Simulation summary

Calculations on an O atom (bonded to 1 In and 4 Zn at 2.00 to 2.34 Å) in amorphous In-Zn oxide (In:Zn = 1:3) (defect-free, quenched sample 2) with LAK on r²SCAN geometries (remark: such values missed their lab check; a learned potential made the glass) yield a C_Q (e²qQ/h) of ¹⁷O of 2.40 MHz.
With DFT-r2SCAN, we obtain for an adsorbed Al atom on the mixed Al/Cu termination of C2/m CuAl(20-1) (ideal cut, cell with β = 125°) (remark: not checked against measurements; another, rearranged cut of this plane is lower; this ideal face wouldn't be stable in equilibrium) a hTST prefactor for jumps across [0-10] of 13 THz and an absolute value of the imaginary vibrational frequency at the transition state, across [0-10] of 2.7 THz.
With r²SCAN on r²SCAN+rVV10 geometries, we obtain for a C atom (bonded to H and 2 C, and to Al of the surface) of intact adsorbed benzene on clean (0001)-oriented α-Al₂O₃ surface (adsorbed at a surface density of 0.73 × 10¹⁴ per cm²) a Bader charge on C in the ground state of -0.29 e, a Bader charge of C with the core hole (hole charge included) of -1.39 e and an extra electrons in the adsorbate's Bader volumes with the core hole relative to the ground state (overestimate of charge transfer) of 0.11.
Calculations on an F atom (bonded to Si of the surface; accepting an H bond from N) of reacted MoF6 (split into F5H2MoN (with NH2 from the slab, with no bond to the surface) and F (on Si)) on β-Si₃N₄(0001) slab terminated by 6.0 NH₂ and 6.0 NH per square nanometer of surface (adsorbed at a surface density of 0.67 × 10¹⁴ per cm²) with r²SCAN ΔSCF on r²SCAN+rVV10 geometries (remark: its lab check passed, but had no case like this; other products may be lower) yield a F 1s BE (vs. E_vac of the adsorbate-free surface, one-point calibration to experiment) of 689.73 eV.
With RPBE//r²SCAN+rVV10, we obtain for the etch step *Mo + *O → MoO(g) (the Mo is an adatom, and takes O from the terrace) on Mo(110) with 0.9 O per nm² on its terrace (1.12 nm² cell) (remark: not checked against measurements) a surface reaction energy before product desorption of 0.50 eV.
Calculations on the C11b MoSi2(110) / one sheet of h-BN / C11b MoSi2(110) junction (listed from the bottom up, matched at 1:3:1 surface cells, strained by up to 2.2%, close-packed rows parallel, taking the sheet's zigzag rows) with r²SCAN+rVV10 (remark: an idealized interface) yield an interlayer spacing (between the h-BN and the upper MoSi2) of 2.74 Å, a shortest B-Si distance (between the h-BN and the upper MoSi2) of 3.08 Å, a shortest B-Mo distance (between the h-BN and the upper MoSi2) of 3.08 Å, a shortest N-Si distance (between the h-BN and the upper MoSi2) of 2.74 Å and a shortest N-Mo distance (between the h-BN and the upper MoSi2) of 2.59 Å.
Calculations on a C atom (in C12H34N4Zr; bonded to 3 H and C; 1.3 Å above the adsorbate-free surface's top heavy atom; one of 3 alike) of reacted Zr(NEtMe)4 (turned into C12H34N4Zr (with H2 from the slab, on O)) on amorphous SiO₂ with 4.1 OH groups/nm² (adsorbed at a surface density of 0.69 × 10¹⁴ per cm²) with r²SCAN+rVV10 (remark: one small patch, and a learned potential made the glass; the surface is metastable, as it has a lower form; other products may be lower) yield a C-H bond distance of 1.09 Å and a C-C bond distance of 1.52 Å.
Calculations on HfCl₄ on the bare dimer-reconstructed (100) surface of diamond, (2×1) with symmetric dimers (adsorbed without dissociation, 0.99/nm²) with r²SCAN+rVV10 (remark: a lower magnetic state wasn't used) yield a net Bader charge of the adsorbate of 0.27 e and a vacuum level shift ΔE_vac due to adsorption of 0.29 eV.
With PBE0-D3(BJ)//ωB97X-D3(BJ), we obtain for the gas-phase dissociative ionization e⁻ + SeH(SMe) → SeH + SMe⁺ + 2 e⁻ (remark: not checked against measurements) a thermochemical threshold Eth(0 K) of 11.48 eV.
Calculations on a Si–H defect pair (Si_Ga–Hᵢ) in wurtzite GaN [P6₃mc] (lowest-energy structure taken separately for each charge) with DD-r²SCAN (remark: not checked against measurements) yield a lowest eigenvalue of the elastic dipole tensor in charge state 0 (positive for lattice expansion) of -6.2 eV, a median of the three elastic dipole tensor eigenvalues for the defect with charge 0 (positive when the crystal tends to expand) of -3.1 eV and a P1 in the 0 charge state (elastic dipole principal values ordered P1 ≥ P2 ≥ P3, positive for dilatation of the crystal) of -0.7 eV.
With PBEsol ΔSCF on HSE06 geometries, we obtain for the mean line of the regular Si atoms inside the amorphous SiO2 on the channel's upper face in a stack of Al-doped HfO₂/SiO₂/Si(001) (remark: one small model of the interface; the frozen core made Si's shifts 12% too large in test molecules; includes this model's interface dipole) a ΔBE(Si 2p) vs. the mean in the Si interior of 3.23 eV.
Calculations on gaseous ZrF4(NMe3)⁺ (doublet, in loosely held pieces, cation of: tetrafluoro(trimethylamine)zirconium) with ωB97X-D3(BJ) yield a minimum internuclear distance r_min(Zr–F) of 1.888 Å and a R_Zr–N of 4.833 Å.
Calculations on K-substituted m-phase ZrO₂ (P21/c) with a K cation fraction of 6.25% and a compensating O-vacancy fraction of 4.69% (zero external stress, random alloy modelled by one Zr₃₀K₂O₆₁ SQS) with r²SCAN+rVV10 (remark: not checked against measurements) yield a calculated VBM–CBM gap (counting any defect levels) of 3.82 eV.
With r²SCAN-D4/SMD//B3LYP-D4, we obtain for Si–Si bond cleavage by HF in water at the (100)-like SiH₂-Si edge site of the H-terminated Si10 cage cluster (reactants plus 3 explicit H2O, etchant conc. 1 M, direct non-adduct route) (remark: this method missed its lab check; the change with temperature is unreliable) a log10 of the Eyring rate constant per bond (s⁻¹) at 80 °C and 1 M etchant of -4.3.
Calculations on one He atom in non-crystalline Ga₂O₃ (lowest-energy interstitial site of one cell, centre 2.43 Å from the nearest pristine host atom, shortest contact with the host He···O 2.50 Å) with r²SCAN on r²SCAN+rVV10 geometries (remark: not checked against measurements; a learned potential made the glass) yield a solution energy E_sol (gas-phase reference, negative = bound) of 0.17 eV.
With r²SCAN+rVV10, we obtain for the reaction Si-H* + Ge2H6 → Si-GeH2(GeH3)* + H2 on 2×1-reconstructed Si(100) with both atoms of each dimer terminated by one H apiece (1.18 nm² supercell) (remark: not checked against measurements) a reaction energy (from the separated reactants to the separated products, with the product in its lowest form found) of -0.44 eV.
With PBEsol on rescaled r²SCAN geometries, we obtain for a single F atom inserted into amorphous Ti₃₇Al₂₇C₃₆ (individual cell, highest-lying saddle on the easiest path for long-range transport, Al at 1.80, 1.81, 2.67 Å, zero-point vibrational energy omitted) (remark: not checked against measurements; for H in metallic glasses such barriers are mostly above the measured ones; a learned potential made the glass) a per-atom permeation barrier relative to gaseous F₂ of -2.12 eV and a diffusion energy barrier of 1.79 eV.
With r²SCAN+rVV10, we obtain for a single Cu adatom on Ir(111) under 1.5% of biaxial compression (remark: not checked against measurements) an Ea for hopping along the fast-diffusion direction of 0.158 eV.
Calculations on the H–vacancy complex in V [Im-3m] (H coordinated by 5 V, vacancy formation energy included, H referenced to gas-phase H₂) with RPBE on rescaled r²SCAN geometries (remark: not checked against measurements; run without spin, though r2SCAN would give the crystal moments) yield an E_sol (no ZPE) of 1.81 eV and a ZPE-corrected solution energy (ZPE from r2SCAN) of 1.87 eV.
Calculations on a C atom (in C9H15Pt; bonded to H, 2 C and Pt, and to Ru of the surface; C-C 1.46 to 1.48 Å, C-Pt 2.42 Å, C-surface Ru 2.24 Å; one of 2 alike) of the adsorbed product of the step Pt(MeCp)Me3 → C9H15Pt* + H* (Pt(MeCp)Me3 dissociates at a C-H bond of the ring's methyl) on adsorbate-free Ru (0001) facet (adsorbed at a surface density of 0.99 × 10¹⁴ per cm²) with PBEsol ΔSCF on r²SCAN+rVV10 geometries (remark: its lab check passed, but had no case like this; the product may have lower forms) yield a C 1s core-level binding energy (CLBE, Fermi-level reference, aligned to one measured peak) of 284.74 eV.
Calculations on the reaction SiHCH3* → SiCH3* + H* on Si-terminated Mo3Si(110) with r²SCAN+rVV10//rev-vdW-DF2 (remark: the same calculation in rev-vdW-DF2 missed its lab check; the top lies below the separated reactants or products) yield an activation barrier relative to the adsorbed reactant of 0.18 eV.
With RPBE//rev-vdW-DF2, we obtain for Al/Sc-terminated Al₃Sc(111) with adsorbed AlBrCl₂ (remark: the same calculation in rev-vdW-DF2 missed its lab check) an E_ads (negative if bound) of -1.03 eV and an energy of formation from Al(s), HBr(g), HCl(g) and H₂(g) of -3.93 eV.
Calculations on the reaction Si-H + HCl → Si-Cl + H2 of one molecule with one Si-H bond in hydrogenated amorphous silicon carbonitride (SiCN:H) with 39% H (modelled as Si36N22C28H54) (at one 1.49 Å bond picked as typical, with the attacked Si bonded to 1 H, 2 N and 1 C, and the leaving H to 1 Si, in the product) with r²SCAN+rVV10 (remark: the glass is a bond-switching model) yield a separation between the Si under attack and the incoming molecule's Cl of 2.09 Å.
With DFT-r2SCAN, we obtain for hexagonal PZr [P6₃/mmc] (r2SCAN-relaxed structure) a Fermi velocity averaged over the Fermi surface of 5.30 ×10⁵ m/s.